First-principles data

Formula  System  Functional  Result
the intermediate in the aqueous cleavage of the Si-B bond of SiH2(OH)-BH3⁻ (a cluster model of boron-doped silicon) by HF  3 further explicit waters, etchant at 1 mol/L, direct path with no adduct; at this point: with the bond whole  ωB97M-V/SMD//B3LYP-D4  Wiberg bond index (WBI) for the Si-B bond to the departing group 0.35; IAO charge on the central Si atom 1.25 e; intrinsic atomic orbital (IAO) charge of the departing boron -0.36 e
the second transition state in the aqueous cleavage of the Si-B bond of Si(OH)3-BH3⁻ (a cluster model of boron-doped silicon) by HF  3 further explicit waters, etchant at 1 mol/L, direct path with no adduct; at this point: Si-F forms and Si-B breaks  ωB97M-V/SMD//B3LYP-D4  Wiberg bond index (WBI) for the Si-B bond to the departing group 0.18; IAO charge on the central Si atom 1.88 e; intrinsic atomic orbital (IAO) charge of the departing boron -0.29 e; Wiberg bond order (WBO) of the forming silicon–fluorine bond 0.14